DFT results

Task: estimate the DD-PBE0 on HSE06 geometries result for Hf on Al's site next to interstitial N in wurtzite AlN (P63mc) (charge +1, spin 1/2, about C1 symmetry, nucleus: Al with 4 N at 1.85 to 1.87 Å, 2.75 Å from the atom with the most spin) (remark: the isotropic part lacks core polarization).
Answer: isotropic hyperfine parameter a for ²⁷Al 57.7 MHz and ²⁷Al anisotropic hyperfine constant b (A∥ = a + 2b) 7.30 MHz

Task: estimate the DD-PBE0 on HSE06 geometries result for the chlorine-carbon pair (Cl(O)–C(Al)) in alpha-alumina (charge +1, spin 1/2, about C1 symmetry, nucleus: Al with 6 O at 1.85 to 2.17 Å, 2.8 Å from the atom with the most spin) (remark: the isotropic part lacks core polarization).
Answer: isotropic hyperfine parameter a for ²⁷Al 11.1 MHz and ²⁷Al anisotropic hyperfine constant b (A∥ = a + 2b) 1.20 MHz